Calculated properties

DFT-r2SCAN gives NaZnSH (R-3m) a min. optical phonon freq. at Γ (imag. as negative) of 62.58 cm^-1, an orientationally averaged electronic relative permittivity εr,∞ of 4.117, a long-wavelength index of refraction (isotropic average) of 2.029 and a birefringence Δn (ne − no) of -0.181.